{"compound": "Cd5ZnS5Te", "space_group": "P3m1, no. 156", "system": "silver on the cadmium site (AgCd) (site 3 of 5), 1 in 20", "method": "r²SCAN", "ΔE_sub [eV]": 1.72}
{"compound": "Rh3Ga2Al2", "space_group": "R-3m, no. 166", "system": "lead on the aluminum site (PbAl), 1 in 8", "method": "r²SCAN", "ΔE_sub [eV]": 2.69}